First-principles data

tetragonal PtPd(100) surface (P4/nmm) (4.1 Å film) was studied in LDA, where its average DOS within approximately ±0.2 eV of the Fermi level equals 2.516 states/eV per atom.
Within r2SCAN+rVV10, layered perovskite VSr2O4(001) surface (6.3 Å film) is found to have an average DOS within approximately ±0.2 eV of the Fermi level of 0.373 states/eV per atom, a spin polarisation of the electronic states near the Fermi level of 96.31 % and a largest single-site spin moment (m_max) of 0.969 μB.
Within PBEsol, tetragonal Nb4CN2(100) surface (I-4m2) (8.8 Å film) is found to have an average DOS within approximately ±0.2 eV of the Fermi level of 0.538 states/eV per atom.
A 2D form of trigonal TiSTe (P3m1) (2 layers) was studied in LDA, where its average DOS within approximately ±0.2 eV of the Fermi level equals 0.458 states/eV per atom.
Within LDA, monoclinic RhRu2(001) surface (C2/c) (6.4 Å film) is found to have an average DOS within approximately ±0.2 eV of the Fermi level of 1.436 states/eV per atom.
Within PBE, orthorhombic InAuPdPt(110) surface (Pmm2) (4.8 Å film) is found to have an average DOS within approximately ±0.2 eV of the Fermi level of 0.368 states/eV per atom.
The (001) surface of Nb3CN2 (Immm) (9.5 Å film) was studied in PBE, where its average DOS within approximately ±0.2 eV of the Fermi level equals 0.479 states/eV per atom.
Within PBEsol, a (110) slab of indium (about 10 Å thick, with Ag for the outermost In) is found to have an average DOS within approximately ±0.2 eV of the Fermi level of 0.322 states/eV per atom.
Within PBEsol, orthorhombic NbTi2Zr2N5(010) surface (Immm) (6.6 Å film) is found to have an average DOS within approximately ±0.2 eV of the Fermi level of 0.370 states/eV per atom.
cubic titanium carbide(001) surface (12.9 Å film) was studied in BLYP, where its average DOS within approximately ±0.2 eV of the Fermi level equals 0.139 states/eV per atom.
Within PBEsol, monoclinic Bi2Sn2Ni3(001) surface (C2/m) (15.7 Å film) is found to have an average DOS within approximately ±0.2 eV of the Fermi level of 0.509 states/eV per atom.
L10 FeNi(110) surface (5.3 Å film) was studied in PBE, where its average DOS within approximately ±0.2 eV of the Fermi level equals 1.004 states/eV per atom and its largest single-site spin moment (m_max) equals 2.971 μB.
C11b tungsten disilicide(110) surface (6.8 Å film) was studied in PBE, where its average DOS within approximately ±0.2 eV of the Fermi level equals 0.702 states/eV per atom.
Within revPBE, face-centered cubic rhodium(111) surface (6.6 Å film) (remark: doubtful: the k-mesh, or the interpolation on it, may be too coarse) is found to have an average DOS within approximately ±0.2 eV of the Fermi level of 1.631 states/eV per atom.
Within PBE, monoclinic In5Ag2(100) surface (C2/m) (10.0 Å film) (remark: doubtful: the cells may differ in a second way, such as a distortion that only some of them made, so their differences needn't come from the stated change) is found to have an average DOS within approximately ±0.2 eV of the Fermi level of 0.431 states/eV per atom.
AlB2-type yttrium diboride (P6/mmm) was studied in PBEsol, where its average DOS within approximately ±0.2 eV of the Fermi level equals 0.323 states/eV per atom and its average Fermi velocity equals 6.118 10⁵ m/s.
trigonal TaSiC2(11-20) surface (P3m1) (6.4 Å film) was studied in LDA, where its average DOS within approximately ±0.2 eV of the Fermi level equals 0.292 states/eV per atom.
tetragonal ScLi (P4/nmm) was studied in BLYP, where its average DOS within approximately ±0.2 eV of the Fermi level equals 1.204 states/eV per atom.
Within PBE, TaN (P-62m) is found to have an average DOS within approximately ±0.2 eV of the Fermi level of 0.093 states/eV per atom.
Within PBE, cubic ZnMn(110) surface (Pm-3m) (4.2 Å film) (remark: not the ground state) is found to have an average DOS within approximately ±0.2 eV of the Fermi level of 1.433 states/eV per atom and a largest single-site spin moment (m_max) of 3.329 μB.
Within PBE+D3, trigonal Sn2CuAu(10-10) surface (P-3m1) (3.7 Å film) is found to have an average DOS within approximately ±0.2 eV of the Fermi level of 0.540 states/eV per atom.
Within vdW-DF-C09, orthorhombic HFeSe2 (Pnnm) (remark: doubtful) is found to have an average DOS within approximately ±0.2 eV of the Fermi level of 0.515 states/eV per atom and a spin polarisation of the electronic states near the Fermi level of -18.42 %.
Within PBE, orthorhombic WNb2(001) surface (Fmmm) (20.6 Å film) is found to have an average DOS within approximately ±0.2 eV of the Fermi level of 0.883 states/eV per atom.
A (111) slab of iron (about 8 Å thick, with Mn for the outermost Fe) was studied in PBE (remark: doubtful), where its average DOS within approximately ±0.2 eV of the Fermi level equals 1.379 states/eV per atom.